{"compound": "silver chromium disulfide", "space_group": "No. 160", "method": "PBE+rVV10L+U", "magnetic moment [μB per atom]": 0.8}
{"compound": "V₃SSe₂Te₃", "system": "sheet", "method": "rev-vdW-DF2", "magnetic moment [μB per atom]": 0.3}
{"compound": "MnCuZnAl", "space_group": "No. 99", "method": "GGA-PBE", "magnetic moment [μB per atom]": 0.6}
{"compound": "Mn₂Ni₂N", "space_group": "No. 65", "method": "optB88-vdW", "magnetic moment [μB per atom]": 1.2}